Computed values

According to PBEsol, the Sn_Ge defect in PdNiGeSi (Pmm2, No. 25) (25% Sn-doped) has a mean density of states in a window of roughly ±0.4 eV centred on EF of 0.304 states/eV per atom.

At the r²SCAN+D3(BJ) level, the Ba_La defect (site 2 of 2) in cubic La2O3 (on 1 of 16 sublattice sites) shows a substitution energy E_sub of 4.56 eV.

According to LDA, Ge2Sb2Se3S2 (Cm, No. 8) has a density ρ of 5.412 g/cc, a ⟨dNN⟩ of 2.589 Å, a cell length a of 12.25 Å, a cell parameter along the b axis of 5.544 Å, a unit-cell parameter c of 8.672 Å and an angle between the a and c axes of the conventional cell of 134.0 °.

At the PBE+U level, ordered K1.5Rb0.5NiO2 (Amm2, No. 38) shows a calculated E_gap of 2.77 eV.

At the rev-vdW-DF2 level, a 2D sheet of MoSeTe (P6_3mc, No. 186) (number of layers: 3) (remark: doubtful: the gap is so narrow that the bands may be inverted) shows a hole effective mass (harmonic mean over directions) of 1.714 m_0.

At the PBE level, a (100)-oriented ordered Ge0.8Si0.2 surface (C2/m, No. 12) (slab thickness 11.4 Å, H-passivated) (remark: doubtful: the cell's symmetry or starting geometry may have kept it from a lower structure) shows an E_vac − E_CBM of 3.50 eV.

According to PBE, a (010)-oriented Pd2Ga surface (Pnma, No. 62) (8.2 Å thin film) has a ⟨dNN⟩ of 2.550 Å, a film thickness (nucleus to nucleus) of 6.217 Å and a shortest interatomic contact of 2.516 Å.

At the HSE06@PBE level, a (11-20)-oriented AlBN2 surface (R3m, No. 160) (5.7 Å thin film) shows a calculated E_gap of 3.88 eV.

According to PBE, the Bi_i⁰ defect in CaZn2AsBi (P3m1, No. 156) (30-atom supercell) has a maximum host-atom displacement of 3.480 Å.

According to r2SCAN, ZrTiNbN3 (Imm2) has an average volume per atom of 10.8 A^3/atom.

At the PBEsol level, a neutral Ca vacancy in cubic perovskite CsCaF3 (Pm-3m) (35-atom cell, from the pure elements) shows a formation energy of 13.69 eV.

According to PBEsol, a (101)-oriented β-Cu2HgI4 surface (I-42m, No. 121) (5.6 Å thin film) has a γ_surf of 0.16 J/m2.

At the PBEsol level, the Va_Zn⁰ defect (site 1 of 2) in Zn3SiGe2N6 (C2/m, No. 12) (36-atom simulation cell, with respect to the elemental phases) shows a formation energy of 2.08 eV.

According to rev-vdW-DF2, a 2D sheet of GeSe2 (P-3m1, No. 164) (number of layers: 4) has a ⟨dNN⟩ of 2.587 Å, a distance between the outermost atomic planes of 21.35 Å and a mean layer spacing of 6.099 Å.

At the PBE level, the Va_Al⁰ defect (site 1 of 3) in ordered In0.5Al1.5O3 (R3, No. 146) (40-atom supercell) shows a M_tot per cell of 3 μB and a highest spin magnetic moment among all atomic sites of 0.359 μB.

According to revTPSS, the Va_Sb⁰ defect (site 4 of 4) in B4AlNSb4 (Cm, No. 8) (30-atom supercell) has a calculated highest occupied to lowest unoccupied eigenvalue gap of 0.000 eV.